Computed values

## cubic copper(I) tetracyanoborate (CuBC₄N₄) [P4̄3m, No. 215], Al_N, substitution level 1/16
LDA results
remark: doubtful: it includes the strain energy of another functional's geometry
substitution energy: 5.24 eV

## Cs2Ca2PAs [P4mm], Na substituting for Ca, 1 in 8
PBEsol results
substitution energy: 2.16 eV

## orthorhombic CaO₈TeZr₂ [Cmmm, No. 65], S_O (next to 1 Ca, 1 Te and 1 Zr), substitution level 1/16
r2SCAN+D3(BJ) results
remark: doubtful: the cell isn't fully relaxed
substitution energy: 3.63 eV

## cubic niobium(II) oxide (NbO) [Pm3̄m, No. 221], C_O, substitution level 1/12
WC results
remark: doubtful: it includes the strain energy of another functional's geometry
substitution energy: 4.53 eV

## monoclinic AgHg₂InS₄ [Cm, No. 8], Cu_Hg (site 1 of 2), substitution level 1/8
r²SCAN results
substitution energy: 0.13 eV

## tetragonal rubidium cobalt trifluoride (RbCoF₃) [P4/mmm, No. 123], Cu_Co, substitution level 1/6
r²SCAN results
remark: doubtful: it includes the strain energy of another functional's geometry
substitution energy: -0.50 eV

## anti-CdI2-type ditantalum carbide, Ir_Ta, substitution level 1/18
PET-OMat-S (machine-learned potential) results
substitution energy: 1.37 eV

## tetragonal KNbO₄Rb₂ [I4̄2m, No. 121], Ba_K, substitution level 1/4
PBEsol results
substitution energy: -0.28 eV

## trigonal CdHg₂S₄Zn [P3m1, No. 156], Bi_Cd, substitution level 1/4
HSE06 results
remark: doubtful: it includes the strain energy of another functional's geometry
substitution energy: 2.67 eV

## rhombohedral Ca₂Mg₃Zn [R3̄m, No. 166], Au_Zn, substitution level 1/4
r²SCAN results
substitution energy: -1.17 eV

## tetragonal AlRh₃ [P4/mbm, No. 127], Pb_Al, substitution level 1/8
r²SCAN results
substitution energy: 2.63 eV

## D022 titanium trialuminide [I4/mmm, No. 139], Pb_Al (site 1 of 2), substitution level 1/27
r²SCAN results
substitution energy: 1.58 eV

## InGaAs2 [Amm2], Se substituting for As (next to 1 As and 5 In), 1 in 24
PET-OMAD-S (machine-learned potential) results
substitution energy: -0.40 eV

## HgGa4Sb4Se [Cm], Te substituting for Sb (site 4 of 4), 1 in 12
PBEsol results
remark: doubtful
substitution energy: 0.18 eV

## D022 tantalum trialuminide, Pt_Al (site 2 of 2), substitution level 1/27
HSE06 results
remark: doubtful
substitution energy: -0.98 eV

## Ga3BP4 [P-4m2], Zn substituting for Ga (site 2 of 2), 1 in 12
GAM results
substitution energy: 1.07 eV